| compound | symmetry | system | theory | remark | substitution energy [eV] |
|---|---|---|---|---|---|
| Au-In-Sn compound Au$_4$In$_5$Sn$_3$ | Cm, No. 8 | Cd$_{\mathrm{In}}$ center (site 3 of 5), 1 in every 15 substituted | DFT (r2SCAN) | - | 0.0 |
| Rh-Sn compound Rh$_3$Sn | Pm$\bar{3}$m, No. 221 | Zn$_{\mathrm{Sn}}$ center, 1 in every 8 substituted | hybrid DFT (HSE06) | doubtful | 1.1 |
| cesium silver oxide (CsAgO) | I4/mmm, No. 139 | Ni$_{\mathrm{Ag}}$ center, 1 in every 12 substituted | DFT (PBEsol) | - | -0.1 |
| Ru-Rh-Co compound RuRhCo | P3m1, No. 156 | Pd$_{\mathrm{Rh}}$ center, 1 in every 9 substituted | hybrid DFT (HSE06) | doubtful: it includes the strain energy of another functional's geometry | 0.1 |
| L21 Co$_2$FeAl | - | Ru$_{\mathrm{Fe}}$ center, 1 in every 8 substituted | r2SCAN+rVV10 | - | 0.6 |
| bridgmanite (MgSiO3) | Pnma | Mo substituting for Mg, 1 in 8 | hybrid DFT (HSE06) | - | 6.8 |
| barium silicide (BaSi$_2$) | C2/m, No. 12 | Ga$_{\mathrm{Si}}$ center (site 2 of 2), 1 in every 16 substituted | DFT (PBEsol) | - | -0.3 |
| 4Hb-TaSe$_2$ | - | Cl$_{\mathrm{Se}}$ center (site 1 of 2), 1 in every 24 substituted | PET-OMAD-S (machine-learned potential) | doubtful: it includes the strain energy of another functional's geometry | -0.8 |
| Mg-La-Y compound Mg$_4$LaY | F$\bar{4}$3m, No. 216 | Ag$_{\mathrm{Mg}}$ center, 1 in every 32 substituted | MS1 | - | -0.6 |
| calcium scandium silver telluride (Ca$_2$ScAgTe$_4$) | P2/m, No. 10 | Na$_{\mathrm{Ca}}$ center (site 2 of 2), 1 in every 8 substituted | DFT (PBEsol) | - | 1.9 |
| ZrSiO$_4$ | I4$_1$/amd, No. 141 | Mg$_{\mathrm{Si}}$ center, 1 in every 6 substituted | DFT (PBEsol) | - | 7.4 |
| tin antimonide (SnSb$_3$) | Pmm2, No. 25 | As$_{\mathrm{Sb}}$ center (next to 2 Sb and 4 Sn), 1 in every 24 substituted | DFT (r2SCAN) | doubtful: the cells may differ in a second way, such as a distortion that only some of them made, so their differences needn't come from the stated change | 0.0 |